With r2SCAN+rVV10, we obtain for Sn$_2$Ta$_2$O$_7$ [#1] a computed E$_g$ of 1.43 eV.